DFT results

Q: What does r2SCAN+rVV10 give for WN [P6_3mc, #186]?
A: The density of states within about 0.4 eV of the Fermi energy is 0.652 states/eV per atom.

Q: What does r2SCAN+D3(BJ) give for HfSn3S8 [P-3m1, #164]?
A: The a is 7.317 Å, the lattice parameter c is 5.947 Å, the density is 4.764 g/cm^3, the mean nearest-neighbour distance is 2.561 Å and the average interlayer distance d is 5.947 Å.

Task: estimate the PBE+D3(BJ) result for an ordered Hg0.5Zn0.5Se(11-20) slab [P3m1, #156] (8.5 Å thin film).
Answer: valence band maximum below the vacuum level 5.66 eV

Task: estimate the PBEsol result for cubic Rb2SnI6.
Answer: highest zone-center phonon frequency of the computed cell 161.3 cm-1